* amorphous InGaZnO4, O atom (bonded to 1 In, 1 Ga and 2 Zn; 3.04 Å from the defect) at interstitial H (charge -1; as H on metal; nearest metals Zn at 1.6 Å, Zn at 1.7 Å, In at 3.2 Å, In at 3.2 Å and Ga at 3.3 Å): HSE06 on r²SCAN geometries (remark: such values missed their lab check; a learned potential made the glass; usually not the lowest form at this charge) quadrupole coupling C_Q of ¹⁷O 2.65 MHz
* amorphous In-Ga-Zn oxide (In:Ga:Zn = 5:1:6), O atom (bonded to 3 In at 2.07 to 2.20 Å), defect-free, quenched sample 2: HSE06 on r²SCAN geometries (remark: such values missed their lab check; a learned potential made the glass; the sign means little, as η is near 1) quadrupole coupling C_Q of ¹⁷O -3.18 MHz
* amorphous mixed oxide of indium, gallium and zinc in the atomic proportions 4:1:1, O atom (bonded to 3 In and 1 Ga; 3.36 Å from the defect) at interstitial H (charge -1; as a hydroxyl; nearest metals In at 2.4 Å, In at 2.5 Å, In at 2.8 Å, In at 2.9 Å and In at 2.9 Å): LAK on r²SCAN geometries (remark: such values missed their lab check; a learned potential made the glass; it may ionize in a larger cell; metals trap two of the electrons, and in HSE06 such forms are almost never as stable as charge +1; includes a lasting rearrangement of the glass) quadrupole coupling C_Q of ¹⁷O 1.04 MHz
* amorphous In-Zn mixed oxide with a molar In-to-Zn ratio of 5:1, O atom (bonded to 3 In at 2.07 to 2.09 Å), defect-free, quenched sample 2: HSE06 on r²SCAN geometries (remark: such values missed their lab check; a learned potential made the glass) quadrupole coupling C_Q of ¹⁷O 4.79 MHz
* amorphous mixed oxide of indium, gallium and zinc in the atomic proportions 3:2:1, O atom (neighbours Ga at 1.83 Å (which has 4 O), Zn at 2.06 Å (4 O), In at 2.14 Å (5 O), Zn at 2.16 Å (5 O); 2.58 Å from the defect) at an O vacancy (charge +2; the missing O was bonded to 2 In and 1 Ga; nearest metals In at 2.2 Å, Ga at 2.3 Å, In at 2.6 Å, In at 3.0 Å and Ga at 3.4 Å): HSE06 on r²SCAN geometries (remark: such values missed their lab check; a learned potential made the glass) quadrupole coupling C_Q of ¹⁷O 2.70 MHz, field-gradient asymmetry η 0.61
* amorphous Ga2O3, O atom (bonded to 3 Ga; 2.63 Å from the defect) at interstitial H (charge -1; as H on metal; nearest metals Ga at 1.6 Å, Ga at 2.2 Å, Ga at 2.5 Å, Ga at 2.6 Å and Ga at 3.2 Å): r2SCAN meta-GGA (remark: such values missed their lab check; a learned potential made the glass; usually not the lowest form at this charge; includes a lasting rearrangement of the glass) quadrupole coupling C_Q of ¹⁷O 5.36 MHz, field-gradient asymmetry η 0.38
* amorphous In-Zn oxide (In:Zn = 2:1), O atom (bonded to 2 In and 2 Zn at 1.98 to 2.34 Å), defect-free, quenched sample 2: r2SCAN meta-GGA (remark: such values missed their lab check; a learned potential made the glass) quadrupole coupling C_Q of ¹⁷O -2.55 MHz, field-gradient asymmetry η 0.08
* amorphous mixed oxide of indium, gallium and zinc in the atomic proportions 4:2:3, O atom (bonded to 4 In; 3.95 Å from the defect) at an O vacancy holding one H (charge -1; as H on metal; the missing O was bonded to 1 In, 1 Ga and 2 Zn; nearest metals Ga at 1.7 Å, Zn at 2.1 Å, In at 2.5 Å, Zn at 2.9 Å and Zn at 3.5 Å): HSE06 on r²SCAN geometries (remark: such values missed their lab check; a learned potential made the glass; it may ionize in a larger cell; metals trap two of the electrons, and in HSE06 such forms are almost never as stable as charge +1) quadrupole coupling C_Q of ¹⁷O 2.25 MHz
* amorphous In-Ga-Zn oxide (In:Ga:Zn = 3:1:2), O atom (bonded to 1 In and 2 Ga; 3.59 Å from the defect) at interstitial H (charge -1; as a hydroxyl; nearest metals Ga at 2.5 Å, In at 2.8 Å, Zn at 2.8 Å, Zn at 3.2 Å and Ga at 3.3 Å): LAK on r²SCAN geometries (remark: such values missed their lab check; a learned potential made the glass; it may ionize in a larger cell; metals trap two of the electrons, and in HSE06 such forms are almost never as stable as charge +1) quadrupole coupling C_Q of ¹⁷O 3.66 MHz
* amorphous In-Ga mixed oxide with a molar In-to-Ga ratio of 2:1, O atom (bonded to 3 In and 1 Ga; to 2 In and 1 Ga without the defect; 2.70 Å from the defect) at an O vacancy holding two H (charge +2; as one H on metal and a hydroxyl; the missing O was bonded to 3 In and 1 Ga; nearest metals In at 2.1 Å, Ga at 2.1 Å, In at 2.4 Å, In at 2.6 Å and In at 3.3 Å): LAK on r²SCAN geometries (remark: such values missed their lab check; a learned potential made the glass) quadrupole coupling C_Q of ¹⁷O 3.07 MHz
* amorphous In-Zn mixed oxide with a molar In-to-Zn ratio of 1:1, O atom (bonded to 3 In and 1 Zn; 3.35 Å from the defect) at interstitial H (charge +1; as a hydroxyl; nearest metals Zn at 2.4 Å, Zn at 2.6 Å, In at 2.6 Å, In at 2.8 Å and In at 3.0 Å): r2SCAN meta-GGA (remark: such values missed their lab check; a learned potential made the glass) quadrupole coupling C_Q of ¹⁷O -1.27 MHz, field-gradient asymmetry η 0.80
* amorphous mixed oxide of indium, gallium and zinc in the atomic proportions 1:3:2, O atom (bonded to 2 Ga and 1 Zn at 1.83 to 1.98 Å), defect-free, quenched sample 1: r2SCAN meta-GGA (remark: such values missed their lab check; a learned potential made the glass) quadrupole coupling C_Q of ¹⁷O 5.51 MHz, field-gradient asymmetry η 0.45